Computed values

- monoclinic HfO2 [P21/c], interstitial B, charge +1: DFT (r2SCAN) atoms-in-molecules (AIM) charge of one hafnium atom 2.7 Å from the defect's center 2.64 e, atoms-in-molecules (AIM) charge of one oxygen atom 2.7 Å from the defect's center -1.28 e, atoms-in-molecules (AIM) charge of one hafnium atom 2.9 Å from the defect's center 2.64 e, atoms-in-molecules (AIM) charge of one oxygen atom 2.9 Å from the defect's center -1.35 e, atoms-in-molecules (AIM) charge of one oxygen atom 3.0 Å from the defect's center -1.35 e, q_Bader(Hf) averaged over 2 atoms 3.1 Å from the defect center 2.65 e